We ran DFT (r2SCAN) on Pt3Ag2Au (P-3m1, #164) and found that its colour CIELAB (L*) is 82, its colour CIELAB (a*) is 1, its colour CIELAB (b*) is 5 and its colour CIELAB (C*) is 5.

When Cs2RbLaBr6 (P2_1/c, #14) is calculated with r²SCAN+rVV10, the formation energy is -2.14 eV per atom.

We ran r²SCAN+rVV10 on CdZnGeSe4 (I-4, #82) and found that its electron density of states mass is 0.16 m_e, its effective density of conduction states at 300 K is 1.6e+18 per cm³, its distance to the next conduction band is 1.29 eV, its hole mass is 0.68 m_e, its hole density of states mass is 2.4 m_e and its effective density of valence states at 300 K is 9.1e+19 per cm³.

We ran DFT (r2SCAN) on Ti3NbZn2 (Cmmm) and found that its magnetic moment is 0.01 μB per atom.

We ran DFT (r2SCAN) on MoAs (P-6m2, #187) and found that its field gradient Vzz (Mo) is 0.65 ×10²¹ V/m², its field gradient's asymmetry (Mo) is 0.00, its quadrupole coupling size (Mo) is 0.348 MHz, its highest NQR line (Mo) is 0.104 MHz, its field gradient Vzz (As) is -1.68 ×10²¹ V/m² and its field gradient's asymmetry (As) is 0.00.

When Cr2P (Pnma, #62) is calculated with DFT (r2SCAN), the formation energy is -0.38 eV per atom.

When Hf3PdAl3Ge2 (P-62m, #189) is calculated with DFT (r2SCAN), the mean interband ε2 from 800 to 2500 nm is 37.

When Cs2NaAgF6 (Fm-3m) is calculated with DFT (r2SCAN), the energy above hull is 0.0 meV/atom, the cohesive energy is 3.43 eV/atom and the density is 4.90 g/cm³.